1. MoTaS2Se2 (No. 156), under -1.5% of biaxial strain in the (0001) plane: PBE+D3(BJ) density of states within about 0.4 eV of the Fermi level 0.359 states/eV per atom